| Formula | Space group | Case | Method | Mean electron mass [m_e] |
|---|---|---|---|---|
| Ca4N2BrI | #166 | - | DFT (r2SCAN) | 0.57 |
| HfSSe | #186 | - | DFT (r2SCAN) | 0.60 |
| CsNa2TaSe3O | #8 | - | DFT (PBEsol) | 1.41 |
| Sn2S3Se | #12 | +2% (001) biaxial strain | rev-vdW-DF2 | 0.43 |